crystal	symmetry	method	extinction coefficient κ of the film at a wavelength of 365 nm	Re(ñ) of the film at 365 nm
NaHg2In2	I4/mmm	r²SCAN, with independent particles	3.07	1.33
Ho2SbO2	I4/mmm	r²SCAN, with independent particles	0.56	2.82
Ca3Rh4Ge4	I-43m	r²SCAN, with independent particles	1.82	2.08
Ca2Ru3Ir2B4	Fmmm	r²SCAN, with independent particles	1.93	2.67
Tb3Ag3Ga8	Immm	r²SCAN, with independent particles	3.61	2.35
Heusler Co2MnSi	-	r²SCAN, with independent particles	3.71	3.52
V3Mn2Ru	P4/mmm	r²SCAN, with independent particles	3.32	3.64
La6HfO12	R-3	r²SCAN, with independent particles	0.00	1.94
Bi3InTa4O16	P2	r²SCAN with the gap of HSE06, with independent particles	0.00	2.40
Ca2GaIrO6	P21/c	r²SCAN with the gap of HSE06, with independent particles	0.63	2.72
ordered In0.5Al0.5O	R-3m	r²SCAN+rVV10, with independent particles	1.81	2.08
NiZn5	P-62m	r²SCAN+rVV10, with independent particles	3.55	2.04